bare NiO(100), etch step CHF3(g) → CHF2 (near the surface, with no covalent bond to it) + F (on 1 Ni) (CHF3 breaking its C-F bond), 1.38 nm² cell | r²SCAN+rVV10 (remark: no Hubbard U) | zero-point correction to the adsorption energy before reaction: 0.02 eV